r²SCAN+rVV10 gives a freestanding (001)-oriented Hf0.5Zr0.5O2 thin film 4 cation layers thick, cut from the ferroelectric orthorhombic Pca2_1 phase (polarization along c, alternating Hf and Zr planes, 1 F⁻ adsorbed on the positive surface and as many O replaced by F on the negative surface per 26 Å² cell) (remark: not checked against measurements) a mean cation Bader charge in cation layer 1 (counted from the polarization's positive face) of 2.64 e, a mean cation Bader charge in cation layer 2 (counted from the polarization's positive face) of 2.67 e, a mean cation Bader charge in cation layer 3 (counted from the polarization's positive face) of 2.67 e and a mean cation Bader charge in cation layer 4 (counted from the polarization's positive face) of 2.65 e.
transition-state theory on optB88-vdW//r²SCAN+rVV10 predicts that MoO2Cl2 adsorbed on a full inhibitor layer of pyridine (bound by pyridine → C5H4N* + H*; 3.8 per nm²), less one molecule per cell, on pristine C54-TiSi2(001) (supercell area of 1.57 nm²) (remark: not checked against measurements; the slab has a lower form; with estimated vibrations) has a Arrhenius activation energy of molecular desorption (400 °C) of 1.63 eV, a log10 of the rate constant of molecular desorption in s⁻¹ (250 °C) of 2.1, a log10 of the rate constant of molecular desorption in s⁻¹ (400 °C) of 5.7 and a log10 of the rate constant of molecular desorption in s⁻¹ (550 °C) of 7.9.
ωB97M-V//ωB97X-D3(BJ) gives the reaction CFClBr⁺(g) → CFCl(g) + Br⁺(g) (remark: not checked against measurements) a dissociation energy at 0 K of 5.44 eV.
r²SCAN-D4//PBE0-D3(BJ) gives the gas-phase reaction P(SiMe3)Cl2 → PCl2 + SiMe3 a bond dissociation enthalpy at 298 K of 259.1 kJ/mol.
LDA + Kubo-Greenwood on PBEsol geometries predicts that anti-site disordering in Al3Sc (space group Pm-3m) (LRO parameter 0.90, ordered = 1, random = 0, no phonons, orientation-averaged) (remark: not checked against measurements) has a residual resistivity of 48.0 μΩ cm.
HSE06 on r²SCAN geometries predicts that an In atom (neighbours O at 2.12, 2.15, 2.17, 2.21 and 2.38 Å; H at 2.08 Å; nearest metal Ga at 2.92 Å; 2.08 Å from the defect) at an O vacancy holding one H (charge 0; as H on metal; the missing O was bonded to 2 In, 1 Ga and 1 Zn; nearest metals In at 1.9 Å, In at 2.0 Å, In at 2.6 Å, In at 2.8 Å and Ga at 3.4 Å) in In-Ga-Zn oxide (amorphous, 2:3:1 metal atomic ratio) (remark: a learned potential made the glass; this form is never the stable one in HSE06) has a net s spin on the atom (in its PAW sphere) of 0.001 electrons, a net p spin on the atom (in its PAW sphere) of 0.000 electrons and a net d spin on the atom (in its PAW sphere) of 0.000 electrons.
PBEsol on r²SCAN+rVV10 geometries predicts that a (001) superlattice of rock-salt SrO and BaO (3 and 1 cation planes in turn, stress-free, space group P4/mmm, pseudocubic axes a ≤ b) (remark: this method missed its lab check) has an optical permittivity along a of 3.98, an optical permittivity along b of 3.98 and an optical permittivity along c of 3.97.
LAK on r²SCAN geometries gives Si3Ge (P-4m2) with a substitutional As concentration of 2.5×10²⁰/cm³ (2.08% of Ge lattice sites) (long-range-ordered alloy, regularly spaced neutral dopants, constrained to the pristine r2SCAN cell, no SO coupling) (remark: the same calculation in HSE06 missed its lab check) an optical effective mass (undoped host with as many electrons in rigid bands) of 0.450 m_e and a unscreened plasma energy (undoped host with as many electrons in rigid bands) of 0.877 eV.
r²SCAN+rVV10 predicts that the band of the O-H stretch of hydrogen-bonded OH bonded to two Hf (one mode per cell) at the reacting site before the step O-H* + ZnEt2 → O-ZnEt* + C2H6 on OH-covered monoclinic HfO2(-111) (2.3 terminal OH nm⁻², 2.3 bridging OH nm⁻²) (simulation cell of 1.3 nm²) (remark: not checked against measurements) has an infrared intensity (per cell, field normal to the surface) of 38 km/mol.
ωB97X-D3(BJ) predicts that the transition state of the gas-phase protolysis MoO2Cl2 + (CH3)3CNH2 → MoO2((CH3)3CNH)Cl + HCl (singlet reaction channel) has a H-Cl distance (forming bond) of 1.45 Å and a H-Cl Mayer bond order (forming bond) of 0.68.
r²SCAN-D4/SMD//B3LYP-D4 gives bond-breaking attack by aqueous H2O2, whose O–O bond stays intact, on the Sn–O bond of the Sn-silicate model cluster Sn(OH)3–OSi(OH)3 (3 added explicit waters, c(etchant) = 1 mol/L, via initial addition of the new group to the metal) (remark: this method missed its lab check; includes the metal's uptake of water; the metal may hold too few waters; forms with a further bridge, which can be much lower, were left out) a Gibbs energy of the reactant complex relative to the separated reactants (25 °C) of -53.3 kJ/mol, a Gibbs energy of the first transition state relative to the separated reactants (Sn-O forms, 25 °C) of -24.1 kJ/mol, a Gibbs energy of the first intermediate relative to the separated reactants (with the bond whole and a new group other than water on the metal, 25 °C) of -41.1 kJ/mol, a Gibbs energy of the second transition state relative to the separated reactants (2 H transfers, 25 °C) of -26.0 kJ/mol, a Gibbs energy of the second intermediate relative to the separated reactants (with the bond whole and a new group other than water on the metal, 25 °C) of -29.1 kJ/mol and a Gibbs energy of the third transition state relative to the separated reactants (Sn-O breaks, 25 °C) of -6.3 kJ/mol.
LAK on r²SCAN geometries predicts that an O atom (neighbours Ga at 1.83 Å (which has 4 O), Zn at 1.97 Å (4 O), Zn at 2.10 Å (4 O), Zn at 2.25 Å (5 O); 2.92 Å from the defect) at an O vacancy (charge +1; the missing O was bonded to 1 Ga and 3 Zn; nearest metals Zn at 1.7 Å, Zn at 1.7 Å, Zn at 2.5 Å, Ga at 2.8 Å and Zn at 3.1 Å) in amorphous In-Ga-Zn oxide (In:Ga:Zn = 1:3:6) (remark: not checked against measurements; a learned potential made the glass; this form is never the stable one in HSE06) has an isotropic ¹⁷O hyperfine coupling of -52.8 MHz, a principal ¹⁷O hyperfine value (smallest in size) of -46.0 MHz, a principal ¹⁷O hyperfine value (middle in size) of -46.2 MHz and a principal ¹⁷O hyperfine value (largest in size) of -66.3 MHz.
rev-vdW-DF2 predicts that an ordered monolayer of the alkyne C10H18 (R-C≡CH → RCC* + ½ H2, R = octyl) on pristine Cu(111) (remark: not checked against measurements; a small difference, which magnifies errors) has a reaction energy per added molecule (on going from 3.64 to 4.55 per nm², negative if favourable) of -1.1 eV and a reaction energy per added molecule (on going from 4.55 to 5.21 per nm², negative if favourable) of -1.2 eV.
rev-vdW-DF2 gives MoH2Cp2 adsorbed on Mo(110) precovered with 1.1 (Cp) per nm² (1.75 nm² cell) (remark: it may split as it lands) a shortest bond from adsorbate Mo to surface Mo of 2.70 Å, a shortest bond from adsorbate C to surface Mo of 2.16 Å, a shortest bond from adsorbate H to surface Mo of 1.92 Å, a longest Mo-C bond length within the adsorbate of 2.44 Å, a longest C-C bond length within the adsorbate of 1.49 Å and a longest Mo-H bond length within the adsorbate of 2.08 Å.
r²SCAN gives the 11 non-hydroxyl O atoms (those within 4 Å of the defect) at interstitial H (charge +1; as a hydroxyl; nearest metals Zn at 2.5 Å, Zn at 2.5 Å, In at 2.7 Å, In at 2.9 Å and Zn at 3.1 Å) in amorphous In-Zn oxide (In:Zn = 1:2) (remark: not checked against measurements; a learned potential made the glass; includes a lasting rearrangement of the glass; without the cell's charged background, about 0.2 eV higher per unit of positive charge) a mean initial-state O 1s binding-energy shift (relative to the same atoms without the defect) of 0.15 eV.
DD-PBE0 gives F on O's site in amorphous In-Zn oxide (In:Zn = 1:3) (at an O site originally bonded to Zn at 1.96 Å, Zn at 1.96 Å, Zn at 2.00 Å, Zn at 2.05 Å, Fermi level at the conduction band minimum, against ½F2 and ½O2) (remark: a learned potential made the glass; not checked against measurements; one site in one model) a formation energy (charge +1) of -0.65 eV.
optB88-vdW on rev-vdW-DF2 geometries predicts that an ordered monolayer of the sulfonic acid C18H38O3S (R-SO3H → RSO3* + ½ H2, R = octadecyl) on pristine Co(0001) (remark: this kind of calculation missed its lab check) has a packing density with the lowest energy per molecule (out of 3.17, 3.81 and 4.76) of 4.76 molecules/nm².
r²SCAN+rVV10 predicts that one NH3 molecule on free-standing nanoporous graphene (a C10 unit of two fused rings removed, 8 edge atoms each passivated by one H) (transition-state structure for through-plane transport) has a distance of its centre of mass from the sheet's mid-plane of 0.07 Å, a lateral distance of its centre of mass from the defect's centre of 0.24 Å, an acute angle between the line from the molecule's N to the mean of its H and the sheet's normal of 77 degrees, a Bader charge of the molecule of 0.02 e, a shortest distance from the molecule's H to the sheet's H of 1.71 Å and a shortest distance from the molecule's N to the sheet's H of 2.33 Å.
PBEsol on r²SCAN geometries predicts that F on O's site (2.1 Å into the amorphous SiO2 from the electrode's outer plane; nearest its centre are F at 0.0 Å, Si at 1.6 Å and Ti at 2.2 Å) in a stack of amorphous HfO2 and amorphous SiO2 between TiN(001) electrodes with 1.7 more O per nm² (remark: atoms' shifts narrowly missed their lab check; one small model of the interface) has an initial-state Si 2p binding-energy shift caused by the defect (one atom 1.6 Å from the defect's centre) of 0.95 eV, an initial-state Ti 2p binding-energy shift caused by the defect (one atom 2.2 Å from the defect's centre) of -0.41 eV, an initial-state O 1s binding-energy shift caused by the defect (one atom 2.5 Å from the defect's centre) of 0.47 eV, an initial-state O 1s binding-energy shift caused by the defect (mean over 2 atoms 2.6 Å from the defect's centre) of 0.47 eV, an initial-state N 1s binding-energy shift caused by the defect (one atom 2.9 Å from the defect's centre) of 0.08 eV and an initial-state N 1s binding-energy shift caused by the defect (mean over 2 atoms 3.0 Å from the defect's centre) of 0.10 eV.
r²SCAN predicts that a Zn atom (bonded to 4 O; 3.54 Å from the defect) at an O vacancy holding one H (charge +1; as H on metal; the missing O was bonded to 3 In; nearest metals In at 2.1 Å, In at 2.1 Å, In at 2.6 Å, In at 3.3 Å and Zn at 3.5 Å) in In-Ga-Zn oxide (amorphous, 2:1:2 metal atomic ratio) (remark: such values missed their lab check; a learned potential made the glass) has a quadrupole coupling C_Q of ⁶⁷Zn of 16.0 MHz and a field-gradient asymmetry η of 0.18.
rev-vdW-DF2 predicts that CH3* on Al-terminated Al3Ta(110) has a shortest bond from adsorbate C to surface Al of 2.00 Å and a C-H bond length within the adsorbate of 1.10 Å.
rev-vdW-DF2 predicts that CH3CHCH adsorbed on Al-terminated Al3Ti(110) (remark: this method missed its lab check) has a formation energy (against CH4(g) and H2(g)) of 2.64 eV.
ωB97X-D3(BJ) predicts that gaseous C2F5Cl⁻ (doublet, much stretched, anion of: chloropentafluoroethane) has a zero-point energy of 0.666 eV, a lowest harmonic wavenumber of 51 cm-1 and a highest harmonic wavenumber of 1356 cm-1.
PBE0-D3(BJ)//ωB97X-D3(BJ) gives the gas-phase dissociative electron attachment e⁻ + FeCpCl(CO)2 → FeCp(CO)2⁻ + Cl (remark: not checked against measurements; the double hybrid and the other functionals disagree) a thermochemical threshold energy at 0 K of 1.75 eV.
transition-state theory on r²SCAN+rVV10 predicts that the reaction [C5H8O2]H* + RuO4 → [C5H8O2]ORuO2(OH)* at a full inhibitor layer of pivalic acid (bound by tBuCOOH + NH2* → C5H9O2* + NH3; 3.4 per nm²) on amorphous Si3N4 with 4.3 NH2 and 4.3 NH per nm² (1.16 nm² cell, gas at 10 Pa) (remark: not checked against measurements; an unconfirmed saddle; its edge-sharing tetrahedra may be unusually reactive; one patch of a glass that a learned potential made; the slab has a lower form; with estimated vibrations) has a log10 of the reverse rate constant in s⁻¹ (250 °C) of -5.8 and a log10 of the reaction probability per collision (250 °C) of -12.1.
ωB97M-V//r²SCAN+rVV10 predicts that Ta(NMe2)5 adsorbed on a free monolayer of MoS2 (coverage 0.72 × 10¹⁴ cm⁻², molecular state) (remark: not checked against measurements) has an adsorption energy (negative if bound) of -0.97 eV.
HSE gives H interstitial in 1:1:2 (In:Ga:Zn) amorphous In-Ga-Zn oxide (structure 5, 162 atoms per cell, E_F = E_C, μ = ½E(H2)) (remark: a learned potential made the glass; the activation energy is too high, to judge by measurements) a lowest formation energy plus long-range migration barrier (charge +1) of 0.27 eV.
r²SCAN+rVV10 predicts that antipolar orthorhombic (Pbca) Hf0.5Zr0.5O2 with Er on 12.5% of the cation sites and compensating vacancies on 3.12% of the O sites (stress-free, one quasi-random Hf14Zr14Er4O62 cell) has a volume per cation site of 34.03 Å³.
r²SCAN+rVV10 gives the reaction MoO2Cl2 → MoO2Cl* + Cl* (dissociative adsorption) on bare hexagonal La2O3(0001) (1.20 nm² cell) a length of the new Mo-O bond in the product of 2.22 Å and a length of the new Cl-La bond in the product of 3.01 Å.
HSE06 (relaxed in HSE06) gives the peroxide state of self-trapped holes (charge +2) in amorphous In-Ga oxide with cation ratio In:Ga = 3:1 (within a few angstroms of one oxygen site at the valence band top, originally bonded to gallium at 1.90 Å and indium at 2.13 and 2.18 Å, Fermi level at the conduction band bottom, relative to the film without the defect) (remark: a learned potential made the glass; not checked against measurements, and a related check on crystals missed; one site in one model; includes a lasting rearrangement of the glass) a formation energy (charge +2) of 2.31 eV.
ωB97M-V//ωB97X-D3(BJ) predicts that the gas-phase ion-pair formation e⁻ + Mn(MeCp) → Mn⁺ + MeCp⁻ + e⁻ (remark: not checked against measurements) has a thermochemical threshold energy at 0 K of 8.03 eV.
HSE predicts that a Ba-on-Al substitution in AlN (remark: not checked against measurements) has an emission width at 300 K (electron capture at charge 0) of 0.61 eV.